{"compound": "TaW7", "space_group": "Immm", "method": "PET-MAD-S 1.6 (machine-learned potential)", "bulk modulus [GPa]": 222}
{"compound": "monoclinic Au₃Li₇", "space_group": "C2/m, No. 12", "method": "PBEsol", "bulk modulus [GPa]": 41}
{"compound": "Ta4Nb3", "space_group": "P6/mmm", "method": "PBEsol", "bulk modulus [GPa]": 194}
{"compound": "HfSn2TiS8", "space_group": "C2/m", "method": "PET-OMAD-S (machine-learned potential)", "bulk modulus [GPa]": 40}